According to DD-r²SCAN, Al incorporated on the Hf sublattice in HZO (HfZrO4) in Pc, No. 7 (total spin moment of 1 μB in the 0 charge state and 0 μB in the -1 charge state) (remark: the same atoms are lower as another defect; the carrier changes its orbital on the way; such barriers missed their lab check, and real ones can be far lower) has a classical e⁻ capture barrier (CCD curve crossing, q_initial = 0) of 2.09 eV and a nonradiative electron capture barrier in the Marcus approximation, charge state 0 before capture of 1.99 eV. At the HISS level, As incorporated on the N sublattice adjacent to F incorporated on the N sublattice in wurtzite gallium(III) nitride (total magnetic moment 0 μB for q = +2 and 1 μB for q = +1, metastable configuration at q = +2) (remark: one charge is never the lowest (negative U); one vibration describes it poorly; from an extrapolated curve; such barriers missed their lab check, and real ones can be far lower) shows a classical e⁻ capture barrier (CCD curve crossing, q_initial = +2) of 0.03 eV, a nonradiative electron capture barrier in the Marcus approximation, charge state +2 before capture of 0.02 eV and a Marcus activation energy for hole capture by the defect in charge state +1 of 0.31 eV. At the HSE level, a Ti vacancy in anatase (titania) (total magnetic moment 1 μB for q = -1 and 0 μB for q = -2, metastable configuration at q = -2) (remark: one charge is never the lowest (negative U); the host also self-traps holes; from an extrapolated curve; such barriers missed their lab check, and real ones can be far lower) shows a classical barrier to hole trapping by the defect in charge state -2, from configuration-coordinate curves of 0.12 eV. According to r²SCAN, C incorporated on the O sublattice adjacent to La incorporated on the Hf sublattice in monoclinic hafnia in P2_1/c, No. 14 (O site, CN = 3 (Hf), d_avg = 2.08 Å, M = 0 μB (q = +3), 1 μB (q = +2)) (remark: it has rearranged away from the named sites; the host also self-traps holes; such barriers missed their lab check, and real ones can be far lower) has a classical barrier to hole trapping by the defect in charge state +2, from configuration-coordinate curves of 0.11 eV and a Marcus activation energy for hole capture by the defect in charge state +2 of 0.14 eV. According to DD-r²SCAN, Al on Si's site next to Al on Si's site in 4H-SiC in P63mc (on the hexagonal site of Si and the hexagonal site of Si, net spin 1 μB at charge -1 and 0 μB at charge -2) (remark: the pair isn't bound at some charges; such barriers missed their lab check, and real ones can be far lower) has a classical e⁻ capture barrier (CCD curve crossing, q_initial = -1) of 2.21 eV and a Marcus activation energy for hole capture by the defect in charge state -2 of 0.29 eV. At the r²SCAN level, Mo incorporated on the Al sublattice in alpha-aluminum oxide (total spin moment of 2 μB in the +1 charge state and 3 μB in the 0 charge state) (remark: such barriers missed their lab check, and real ones can be far lower) shows a classical barrier to hole trapping by the defect in charge state 0, from configuration-coordinate curves of 0.73 eV and a Marcus activation energy for hole capture by the defect in charge state 0 of 0.66 eV.